First-principles data

hybrid DFT (HSE06) gives the (001) face of Y6AuAg5 [#10] (15.2 Å thick film) an average DOS within approximately ±0.2 eV of the Fermi level of 0.639 states/eV per atom.

DFT-PBEsol predicts that NiCuTe [#216] has an average DOS within approximately ±0.2 eV of the Fermi level of 0.505 states/eV per atom, a mean Fermi velocity ⟨vF⟩ of 6.089 10⁵ m/s, a GH of 22.66 GPa, a polycrystalline Young's modulus (Hill) of 63.95 GPa, a second-order elastic constant C11 of 141.2 GPa and a second-order elastic constant C12 of 108.7 GPa.

DFT-PBEsol gives the (10-10) surface of Sc3Rh2PdGa3 [P-62m] (12.4 Å film) (remark: doubtful) an average DOS within approximately ±0.2 eV of the Fermi level of 0.710 states/eV per atom.

r2SCAN+D3(BJ)-ATM+SOC predicts that the (100) face of Ti3Ta [#44] (5.6 Å thick film) has an average DOS within approximately ±0.2 eV of the Fermi level of 1.407 states/eV per atom.

DFT (r2SCAN) gives the (0001) surface of Fe3Pt [R-3m] (4.3 Å film) an average DOS within approximately ±0.2 eV of the Fermi level of 0.560 states/eV per atom, a spin polarisation near the Fermi level of -56.12 % and a highest spin moment of any atom of 3.132 Bohr magnetons.

BEEF-vdW gives Ti3Cu2Al4 [#12] an average DOS within approximately ±0.2 eV of the Fermi level of 0.630 states/eV per atom.

DFT-PBEsol predicts that the (001) face of CaIn2Ir4Ge4 [#121] (13.1 Å thick film) has an average DOS within approximately ±0.2 eV of the Fermi level of 0.426 states/eV per atom.

DFT (r2SCAN) gives a thin (010)-oriented layer of Ta2NbP (thickness ≈ 14 Å, indices referred to the ordered cell) an average DOS within approximately ±0.2 eV of the Fermi level of 0.630 states/eV per atom.

r2SCAN+D3(BJ)-ATM predicts that VMoN2 [#187] has an average DOS within approximately ±0.2 eV of the Fermi level of 0.467 states/eV per atom and a mean Fermi velocity ⟨vF⟩ of 4.380 10⁵ m/s.

hybrid DFT (HSE06) gives the (11-20) face of ScHf2Zr4 [#166] (7.9 Å thick film) an average DOS within approximately ±0.2 eV of the Fermi level of 0.599 states/eV per atom.

DFT (r2SCAN) predicts that the (010) face of Hf3Se4 [#12] (8.9 Å thick film) has an average DOS within approximately ±0.2 eV of the Fermi level of 0.525 states/eV per atom.

hybrid DFT (HSE06) gives the (010) face of Au3Ag2CuIn2 [#8] (7.5 Å thick film) an average DOS within approximately ±0.2 eV of the Fermi level of 0.239 states/eV per atom.